First-principles data

Calculations on H<sub>2</sub>KO<sub>3</sub>PSe [#8] with GGA-PBEsol yield a modulus of rigidity (Hill average) of 14.44 GPa, a Hill Young's modulus E<sub>H</sub> of 35.96 GPa, a Poisson's ratio (Voigt–Reuss–Hill average) of 0.245, a polycrystalline longitudinal sound velocity of 3.908 km s⁻¹ and a transverse elastic wave velocity in the polycrystal of 2.270 km s⁻¹.
Calculations on Ir3RhAl4 [Im-3m] with GGA-PBE yield a modulus of rigidity (Hill average) of 103.0 GPa, a Hill Young's modulus E<sub>H</sub> of 267.7 GPa, an elastic modulus C<sub>11</sub> of 326.9 GPa, an elastic modulus C<sub>12</sub> of 169.7 GPa, an elastic modulus C<sub>44</sub> of 123.5 GPa and a Poisson's ratio (Voigt–Reuss–Hill average) of 0.299.
Calculations on O<sub>6</sub>Pb<sub>2</sub>SnTi [#25] with MACE-MPA-0 (machine-learned potential) yield a modulus of rigidity (Hill average) of 33.32 GPa, a Hill Young's modulus E<sub>H</sub> of 86.76 GPa, a Poisson's ratio (Voigt–Reuss–Hill average) of 0.302, a polycrystalline longitudinal sound velocity of 3.933 km s⁻¹, a transverse elastic wave velocity in the polycrystal of 2.095 km s⁻¹ and a Debye temperature Θ<sub>D</sub> from the average sound velocity of 283.8 K.
Calculations on cubic SrZrO3 [Pm-3m] with GGA-PBEsol yield a modulus of rigidity (Hill average) of 99.58 GPa, a Hill Young's modulus E<sub>H</sub> of 249.8 GPa, an elastic modulus C<sub>11</sub> of 352.5 GPa, an elastic modulus C<sub>12</sub> of 77.93 GPa and an elastic modulus C<sub>44</sub> of 80.16 GPa. Experiment gives SrZrO3 (perovskite, Pnma) a Young's modulus of 170 GPa.
Calculations on CoCu<sub>2</sub>Ni<sub>2</sub> [#160] with EAM (force field) yield a modulus of rigidity (Hill average) of 72.09 GPa, a Hill Young's modulus E<sub>H</sub> of 186.3 GPa, an elastic modulus C<sub>11</sub> of 272.4 GPa, an elastic modulus C<sub>12</sub> of 102.4 GPa, an elastic modulus C<sub>13</sub> of 77.45 GPa and an elastic modulus C<sub>33</sub> of 285.6 GPa.
With PET-MAD-S 1.6 (machine-learned potential), we obtain for Ca<sub>2</sub>Ga<sub>3</sub>Pb<sub>3</sub> [#115] a modulus of rigidity (Hill average) of 9.54 GPa, a Hill Young's modulus E<sub>H</sub> of 26.55 GPa, an elastic modulus C<sub>11</sub> of 47.04 GPa, an elastic modulus C<sub>12</sub> of 43.36 GPa, an elastic modulus C<sub>13</sub> of 31.03 GPa and an elastic modulus C<sub>33</sub> of 61.64 GPa.
Calculations on Ti [Fm-3m] with SevenNet-l3i5 (machine-learned potential) yield a modulus of rigidity (Hill average) of 8.15 GPa, a Hill Young's modulus E<sub>H</sub> of 23.86 GPa, an elastic modulus C<sub>11</sub> of 114.4 GPa, an elastic modulus C<sub>12</sub> of 108.9 GPa and an elastic modulus C<sub>44</sub> of 16.14 GPa. Measurements on Ti (P63/mmc) find a Young's modulus of 115.7 GPa (isotropic). Measurements on Ti (α (hcp), P63/mmc) find a shear modulus of 44 GPa (293 K).
With GGA-PBE, we obtain for wurtzite zinc telluride a modulus of rigidity (Hill average) of 22.36 GPa, a Hill Young's modulus E<sub>H</sub> of 57.38 GPa, an elastic modulus C<sub>11</sub> of 76.09 GPa, an elastic modulus C<sub>12</sub> of 31.91 GPa and an elastic modulus C<sub>13</sub> of 22.62 GPa. Experimentally, ZnTe (F-43m) has a shear modulus of 23 GPa (polycrystal, 298 K) and a Young's modulus of 61.1 GPa.
Calculations on lanthanum orthotantalate [#4] with GGA-PBEsol yield a modulus of rigidity (Hill average) of 63.03 GPa, a Hill Young's modulus E<sub>H</sub> of 167.4 GPa, a Poisson's ratio (Voigt–Reuss–Hill average) of 0.328, a polycrystalline longitudinal sound velocity of 5.377 km s⁻¹ and a transverse elastic wave velocity in the polycrystal of 2.719 km s⁻¹.
Calculations on La<sub>2</sub>O<sub>6</sub>PbSn [#146] with SevenNet-l3i5 (machine-learned potential) yield a modulus of rigidity (Hill average) of 31.78 GPa, a Hill Young's modulus E<sub>H</sub> of 85.57 GPa, an elastic modulus C<sub>11</sub> of 173.2 GPa, an elastic modulus C<sub>12</sub> of 105.8 GPa, an elastic modulus C<sub>13</sub> of 69.36 GPa and an elastic modulus C<sub>33</sub> of 86.67 GPa.
With GGA-PBE, we obtain for GaBNP [P3m1] a modulus of rigidity (Hill average) of 116.4 GPa, a Hill Young's modulus E<sub>H</sub> of 279.5 GPa, an elastic modulus C<sub>11</sub> of 335.1 GPa, an elastic modulus C<sub>12</sub> of 70.97 GPa and an elastic modulus C<sub>13</sub> of 44.03 GPa.
Calculations on MgS<sub>3</sub> [#113] with PET-OMat-S (machine-learned potential) (remark: doubtful: it relaxed to a cell whose proportions differ from the given one's by over 8%) yield a modulus of rigidity (Hill average) of 10.40 GPa, a Hill Young's modulus E<sub>H</sub> of 25.91 GPa, an elastic modulus C<sub>11</sub> of 81.26 GPa, an elastic modulus C<sub>12</sub> of 45.14 GPa, an elastic modulus C<sub>13</sub> of -0.30 GPa and an elastic modulus C<sub>33</sub> of 5.92 GPa.
Calculations on PbPt<sub>5</sub>Sn [#123] with PET-MAD-S 1.6 (machine-learned potential) yield a modulus of rigidity (Hill average) of 41.28 GPa, a Hill Young's modulus E<sub>H</sub> of 113.5 GPa, an elastic modulus C<sub>11</sub> of 190.6 GPa, an elastic modulus C<sub>12</sub> of 132.1 GPa, an elastic modulus C<sub>13</sub> of 130.8 GPa and an elastic modulus C<sub>33</sub> of 192.3 GPa.
Calculations on In<sub>2</sub>O<sub>4</sub>Pb [#40] with MACE-MPA-0 (machine-learned potential) yield a modulus of rigidity (Hill average) of 14.44 GPa, a Hill Young's modulus E<sub>H</sub> of 37.84 GPa, a Poisson's ratio (Voigt–Reuss–Hill average) of 0.310, a polycrystalline longitudinal sound velocity of 2.929 km s⁻¹, a transverse elastic wave velocity in the polycrystal of 1.538 km s⁻¹ and a Debye temperature Θ<sub>D</sub> from the average sound velocity of 190.4 K.
With GGA-PBEsol, we obtain for InN<sub>3</sub>ScY [#156] a modulus of rigidity (Hill average) of 105.5 GPa, a Hill Young's modulus E<sub>H</sub> of 265.8 GPa, an elastic modulus C<sub>11</sub> of 353.4 GPa, an elastic modulus C<sub>12</sub> of 112.1 GPa and an elastic modulus C<sub>13</sub> of 97.48 GPa.
With GGA-PBEsol, we obtain for CdHgSTe [#156] a modulus of rigidity (Hill average) of 12.92 GPa, a Hill Young's modulus E<sub>H</sub> of 35.53 GPa, an elastic modulus C<sub>11</sub> of 64.47 GPa, an elastic modulus C<sub>12</sub> of 40.18 GPa, an elastic modulus C<sub>13</sub> of 34.19 GPa and an elastic modulus C<sub>33</sub> of 82.95 GPa.